interstitial C near the interface of SiO2 on 4H-SiC(1-100), 1.0 Å into the amorphous SiO2 from interface 2, bonded to 1 C + 1 O at charge +2, bonded to 1 C + 1 O + 1 Si at charge -2 | HISS (remark: one site in one model; a metastable level in HSE06; includes a wider rearrangement of the stack; the defect moves or rebonds away from this site; not converged with the cell's size; the same calculation in HSE06 missed its lab check) | defect level (+1/0) above E_V of 4H-SiC: 0.42 eV